Hg6SeSTe4 in Cm was studied in GGA-PBEsol, where its Hg<sub>3</sub>SeTe<sub>2</sub>–Hg<sub>3</sub>STe<sub>2</sub> mixing energy (Cm endmembers as reference) equals 0.417 meV/atom.